{"formula": "polar Pca2₁ HfO2 containing Al on 12.5% of cation sites together with compensating O-site vacancies on 3.12% of O sites", "case": "(111) epitaxial film, biaxial strain of 0%, alloy modelled by one Hf28Al4O62 SQS, spatially uniform switching via a tetragonal structure", "xc": "r²SCAN+rVV10", "remark": "not checked against measurements; a more distorted form of the stress-free polar phase is lower; the tetragonal structure is distorted; the reversed state isn't stable", "barrier to reach the tetragonal phase [meV per formula unit]": 16.1}